DFT results

## CdSnBi2 [Fm-3m], at 3 GPa
DFT (PBEsol) results
computed electronic band gap: 0.0 eV

## platinum lead germanide (Pt2PbGe2) [P63/mmc]
hybrid DFT (HSE06) results
formation enthalpy: -0.4 eV per atom

## intermetallic V2Au [C2/m]
DFT (PBEsol) results
computed electronic band gap: 0.0 eV

## TaNb2Co8Al [R3m]
DFT (LDA) results
net magnetic moment μ: 0.0 μB/atom

## thallium gallium chloride (TlGaCl6) [C2]
r2SCAN+D3(BJ) results
remark: doubtful
harmonic average of the effective mass of holes over crystal directions: 1.809 m_0

## Ga2MnSbO8 [Cmmm], 15 GPa
DFT (PBEsol) results
net magnetic moment μ: 0.2 μB/atom

## plutonium fluoride (PuF3) [P63/mmc]
DFT (PBEsol) results
a-axis length: 4.070 Å
lattice parameter c: 7.110 Å
ρ: 9.800 g/cm^3
mean nearest-neighbor separation: 2.342 Å
minimum first-shell distance around F: 2.340 Å
maximum first-shell F–neighbour separation r_max: 2.646 Å
measured: a = 4.095, c = 7.255 Å, density 9.488 g/cm³

## Sc2TeS [P4/mmm], at the lattice parameters of Sc2TeSe
hybrid DFT (HSE06) results
computed electronic band gap: 0.0 eV

## TiPt7 [I4/mmm]
v2-sregTM results
electronic density of states near the Fermi level (within about 0.2 eV): 0.916 states/eV per atom

## scandium titanium arsenide (ScTi2As) [Cmcm]
DFT (r2SCAN) results
compression modulus: 107 GPa

## intermetallic WCo7 [I4/mmm]
v2-sregTM results
electronic density of states near the Fermi level (within about 0.2 eV): 0.976 states/eV per atom
spin polarisation in the vicinity of the Fermi level: -50.50 %
largest local magnetic moment (spin contribution): 1.773 μB

## Mg3S2Se [R3m]
r2SCAN+SOC results
harmonic average of the effective mass of holes over crystal directions: 0.729 m_0

## intermetallic BaCu2Ga2 [P4/nmm]
r2SCAN-L results
remark: doubtful: it includes the strain energy of another functional's geometry
formation enthalpy: -0.2 eV per atom

## tin lead silicide (Sn5Pb4Si3) [P3m1], +1.5% (11-20) biaxial strain
DFT (PBEsol) results
average volume per atom: 33 Å³ per atom

## weberite-type NbLa3O7 [Pnma]
mBEEF results
computed smallest direct gap: 3.386 eV

## C8H18As2O4 [C2/m]
r2SCAN+D3(BJ) results
electron effective mass: 4.13 m_0

## UPd2Pb2 [I4/mmm]
DFT (PBEsol) results
average volume per atom: 23 Å³ per atom

## intermetallic Co2Pt3Ni2 [I4mm]
BLYP results
net magnetic moment μ: 0.8 μB/atom

## C17H10N5O8Se4 [P-1], at the lattice parameters of C17H10N5O8S4
rVV10 results
harmonic average of the effective mass of holes over crystal directions: 1.934 m_0
GH: 6.70 GPa
aggregate Young's modulus Y (VRH): 17.98 GPa
VRH Poisson's ratio: 0.341

## VMo2Si3C6 [P3m1]
PET-OMat-S (machine-learned potential) results
compression modulus: 200 GPa

## cadmium nickel oxide (Cd2NiO3) [P-3m1], noncollinear tetrahedral spin configuration
DFT (PBEsol) results
largest local magnetic moment (spin contribution): 1.483 μB
energy relative to the FM-initialized state: 16.55 meV per Ni atom

## hafnium vanadium zirconium sulfide (HfVZr3S10) [P3m1]
r2SCAN+D3(BJ) results
formation enthalpy: -1.7 eV per atom

## SrLaRu2Ge2 [P4mm], +2.25% shear strain between [100] and [001]
HISS results
computed electronic band gap: 0.0 eV

## KLi2ICl2 [I-42m]
DFT (PBEsol) results
formation enthalpy: -1.7 eV per atom

## C10H8I2N2Pt [C2/c]
rVV10 results
remark: without LO-TO splitting
highest optical phonon frequency at Γ: 3122 cm-1

## Fe2Sr3O4Cl2 [I4/mmm]
hybrid DFT (HSE06) results
remark: doubtful: it includes the strain energy of another functional's geometry
formation enthalpy: -2.3 eV per atom

## Y2FeC2 [C2/m], +3% biaxial strain in the (001) plane
DFT (PBEsol) results
average volume per atom: 16 Å³ per atom

## intermetallic Co2Ni3Pt5Cu6 [P1], P1 atomic arrangement with 47% mixed pairs
DFT (r2SCAN) results
net magnetic moment μ: 0.4 μB/atom

## BeZn6S7 [R3m]
WC results
remark: doubtful: it includes the strain energy of another functional's geometry
formation enthalpy: -0.8 eV per atom

## iridium aluminum fluoride (IrAlF6) [R-3]
DFT (PBEsol) results
elastic stiffness constant C33: 108.2 GPa
elastic stiffness constant C44: 73.24 GPa
VRH Poisson's ratio: 0.164
longitudinal acoustic velocity (polycrystalline average): 4.074 km/s
speed of sound (shear waves, polycrystal): 2.584 km/s
Debye temperature ΘD from the average sound velocity: 375.1 K

## indium gallium antimonide (InGaSb2) [P4/mmm]
DFT (PBEsol) results
formation enthalpy: 0.0 eV per atom

## intermetallic NiHf [P31m]
DFT (r2SCAN) results
average volume per atom: 16 Å³ per atom